* low-density a-InGaZnO4 (ρ = 5.53 g/cm³), Ga atom (bonded to 4 O; 3.28 Å from the defect) at an O vacancy holding two H (charge +2; as one H on metal and a hydroxyl; the missing O was bonded to 1 In, 1 Ga and 1 Zn; nearest metals Zn at 1.9 Å, In at 2.1 Å, Ga at 2.7 Å, Zn at 3.4 Å and Zn at 3.4 Å): HSE06 on r2SCAN geometries (remark: such values missed their lab check; a learned potential made the glass) ⁷¹Ga QCC (C_Q) 16.9 MHz